{"formula": "rhombohedral Pt12Te15I", "sg": "R3m, no. 160", "xc": "r²SCAN", "mean density of states in a window of roughly ±0.4 eV centred on E_F [states/eV per atom]": 0.339}
{"formula": "tetragonal Ta5Ti2", "sg": "I4/mmm, no. 139", "case": "neutral C interstitial, supercell size: 35 atoms", "xc": "r2SCAN+D3(BJ)", "mean density of states in a window of roughly ±0.4 eV centred on E_F [states/eV per atom]": 1.284}